{"compound": "potassium tetrafluoroargentate", "space_group": "Cmcm", "system": "start: r²SCAN", "method": "derived from DFT (r²SCAN)", "Eg (r2SCAN starting point of G0W0) [eV]": 2.49}